ScNbN$_{2}$(10-13) [P6$_{3}$/mmc, No. 194] / r2SCAN / surface energy 2.6 J/m2
Mn$_{2}$As [P4/nmm, No. 129] / r2SCAN / computed VBM–CBM gap 0.0 eV
SiO2 [Pm-3m], P on Si's site / the study of a defect in HSE06 (with r2SCAN's lattice and size correction) / depth of the defect donor level from the conduction band edge (HSE06 hybrid functional) 1.71 eV / defect acceptor charge transition level (CTL) relative to E$_{V}$ from the HSE06 hybrid functional 5.64 eV / depth of the deepest CTL from the closest band edge (HSE06 hybrid functional) 1.71 eV
TaAlGe [Fdd2], (111) surface / r2SCAN / surface energy 1.8 J/m2
InGeTe$_{2}$ [R-3m, No. 166] / r2SCAN / G-modulus 22 GPa / elastic modulus 57 GPa
Sc2MnNi3 [P63/mmc], (20-23) surface / r2SCAN / surface energy 1.9 J/m2
BiS$_{2}$(3 1 1) [C2/m, No. 12] / r2SCAN+rVV10 / surface energy 0.5 J/m2
Ba4As3 [I-43d] / r2SCAN+rVV10 / magnetization M 0.0 Bohr magnetons per atom